Computed values

compound  system  method  remark  vacuum work function [eV]
ZrSeTe  isolated sheet, on the lattice of MoSeTe  DFT (PBEsol)  doubtful  5.08